Computed values

Si at the Σ = 9 (114)[11̄0] symmetric tilt grain boundary in fcc Ir, substituted for Ir, areal solute concentration 0.8 atoms/nm²
functional: r2SCAN meta-GGA
remark: a lower structure may exist
shortest Si-Ir distance: 2.44 Å
Bader charge of the Si solute: 1.31 e
expansion normal to the boundary, relative to the clean one: -0.03 Å